First-principles data

At the DD-r2SCANH level, ordered Sc0.5In0.25Ga0.25N (P3m1, no. 156) (uniaxial [0001] strain of +1.6%) shows a theoretical direct gap Eg,dir of 2.610 eV.

At the TM level, CaPtCu4 (P-6m2, no. 187) shows a ΔEf of -0.21 eV/atom.

According to r2SCAN+SOC, YV2Ga2 (I4/mmm, no. 139) (at p = 5 GPa) has an electronic DOS in a window of about ±0.2 eV centered on the Fermi energy of 0.874 states/eV per atom.

At the r2SCAN+D3(BJ)-ATM level, LaTiTaO6 (P-31c, no. 163) shows a V/N of 13.4 Å³ per atom.